With PBE, we obtain for monoclinic Ti2HfO6 (C2) a calculated smallest direct gap of 3.976 eV.
Calculations on a 2D slab of In2BiSbTe6 (+1% uniaxial strain along a shortest lattice vector) with SCAN yield an electron affinity of 5.3 eV.
Calculations on CoNiSi4 (P4/mmm) (-3.6% biaxial strain in the (001) plane) with MS2 yield a density of states within about 0.2 eV of the Fermi level of 0.164 states/eV per atom.
Calculations on a 2D slab of ordered GeS0.5Se0.5 (+1% uniaxial strain in its plane, at right angles to a shortest lattice vector) with HSE06@PBE yield an electron affinity of 3.0 eV.
With PBE, we obtain for RbZn4As3 (P4/mmm) (-1.5% biaxial strain in the (001) plane) an energy relative to the unstrained cell of 2.492 meV/atom and a mean in-plane stress, positive in tension of -1.111 GPa.
Calculations on hexagonal silicon pyrophosphate (SiP2O7) (P63/m) (+1% biaxial strain in the (0001) plane) with PBEsol (remark: doubtful) yield a hole mass (harmonic mean over directions) of 1.855 m_e.
With PET-MAD-S 1.6 (machine-learned potential), we obtain for trigonal ordered Ge0.625Si0.375 (P3m1) a lowest optical phonon at the zone centre (negative if imaginary) of 56.48 cm⁻¹.
With PBE, we obtain for cubic Fe3V3C (Fd-3m) a volume of 11 Å³ per atom.
With PBEsol, we obtain for NaLaTi2O6 (I-42m) (+3% shear strain between [110] and [001]) a calculated smallest direct gap of 2.104 eV.
Calculations on rhombohedral Sc3GaO6 (R3) (+2% biaxial strain in the (0001) plane) with rev-vdW-DF2 yield a calculated smallest direct gap of 4.095 eV.
With LDA, we obtain for trigonal AlBNP (P3m1) (on the lattice of GaBNP) (remark: without LO-TO splitting) a top optical phonon of 869 cm⁻¹.
Calculations on tetragonal WTiO5 (I4mm) with PBEsol yield an energy of formation of -2.4 eV per atom.
Calculations on orthorhombic AgNi3 (Cmmm) with LDA yield a net moment of 0.4 μB per atom.
Calculations on orthorhombic CuAgO4 (Amm2) with PBEsol yield a density of states within about 0.2 eV of the Fermi level of 0.713 states/eV per atom.
Calculations on tetragonal ordered GaP0.6As0.4 (I-4m2) with PBEsol yield a hole mass (harmonic mean over directions) of 0.158 m_e.
With PBE, we obtain for tetragonal TiZrHf2O8 (I-4) (+2.4% biaxial strain in the (100) plane) a calculated smallest direct gap of 3.593 eV.
Calculations on monoclinic GeSiN2O (Cc) (+2% uniaxial strain along [010], other dimensions held) with PBEsol yield a lowest optical phonon at the zone centre (negative if imaginary) of 161.3 cm⁻¹, a mean electronic relative permittivity of 3.702 and a long-wavelength refractive index (mean over directions) of 1.924.
With PBE+U, we obtain for rhombohedral MnPd3Rb2O6 (R-3m) a volume of 18 Å³ per atom.
With LDA, we obtain for monoclinic Ge4SSeTe2 (C2/m) (at 2 GPa) a calculated band gap of 0.0 eV.
With PBEsol, we obtain for tetragonal Pb3STe2 (I4/mmm) a calculated band gap of 0.3 eV.
With r²SCAN, we obtain for tetragonal AlMo2 (I4/mmm) a density of 7.832 g/cm³, a mean distance to the nearest neighbour of 2.678 Å, a lattice constant a of 3.227 Å, a lattice constant c of 8.913 Å and a mean distance from the Mo site to its 4 nearest neighbours of 2.631 Å.
Calculations on rhombohedral ordered K0.8Na0.2Cl (R-3m) (+2.4% biaxial strain in the (0001) plane) with MACE-MPA-0 (machine-learned potential) yield an energy relative to the unstrained cell of 2.986 meV/atom and a mean in-plane stress, positive in tension of 0.643 GPa.
With PBE, we obtain for a 2D slab of zirconium disulfide (ZrS2) (on the lattice of TaS2) a lowest optical phonon at the zone centre (negative if imaginary) of 127.8 cm⁻¹.
With mBJ, we obtain for monoclinic MgSnSiGeN4 (Cm) (+1% biaxial strain in the (001) plane) a calculated smallest direct gap of 2.704 eV.
With PBEsol, we obtain for ThCo3 (R-3m) (+1% biaxial strain in the (0001) plane) a volume of 14 Å³ per atom.
Calculations on hexagonal BeZrSi (P63/mmc) (-0.75% biaxial strain in the (10-10) plane) with CHGNet 0.3.0 (machine-learned potential) yield a lowest optical phonon at the zone centre (negative if imaginary) of 86.17 cm⁻¹.
With HSE06@PBE, we obtain for tetragonal aluminum tantalate (AlTaO4) (P-4m2) (at 3 GPa) a calculated smallest direct gap of 5.082 eV.
Calculations on Ga5AlN5P (Cm) (+0.5% uniaxial strain along [010]) with r2SCAN+rVV10 yield a volume of 12 Å³ per atom.
Calculations on orthorhombic ordered Sn0.25Si0.75O2 (Cmmm) (+2.4% uniaxial strain along [100], other dimensions held) with SCAN yield an energy relative to the unstrained cell of 8.180 meV/atom and a uniaxial stress, positive in tension of 12.70 GPa.
With WC, we obtain for cubic AlCuCoIr (F-43m) a volume of 12 Å³ per atom.
With GFN1-xTB (tight binding), we obtain for monoclinic SnPb4Se3Te2 (Cm) a lowest optical phonon at the zone centre (negative if imaginary) of 18.48 cm⁻¹.
With r²SCAN, we obtain for tetragonal niobium nitride (NbN) (I41md) (-2.25% biaxial strain in the (001) plane) a lowest optical phonon at the zone centre (negative if imaginary) of 226.4 cm⁻¹.